Tricarbonyl(trimethylenemethane)ruthenium adsorbed on a full inhibitor layer of HCOOH (bound by HCOOH + OH* → CHO2* + H2O; 1.4 per nm²), less one molecule per cell, on SiOCH model surface of methylated a-SiO2 (2.8 Si-CH3/nm², 1.4 OH/nm²) (at a gas pressure of 10 Pa, in a 1.45 nm² simulation cell) was studied in transition-state theory on rev-vdW-DF2//r2SCAN+rVV10 (remark: not checked against measurements; one patch of a glass that a learned potential made; the slab may have a lower form; with estimated vibrations), where its log10 of the equilibrium site occupancy (fraction of sites) by the intact molecule at 250 °C, neglecting reactions equals -10.2.